According to PBE+D3(BJ), MoSSe (P-6m2) (-0.75% (0001) biaxial strain) has a total energy per atom referenced to zero strain of 1.831 meV per atom and a mean biaxial stress (tension positive) of -1.936 GPa.

According to PBE, O6Sr2TiZr (I4/m) has a density ρ of 5.176 g/cm3, an average distance from each atom to its closest neighbor of 2.125 Å, a cell parameter a of 5.683 Å, a lattice parameter c of 8.152 Å and a smallest separation between any titanium atom and another atom of 1.983 Å.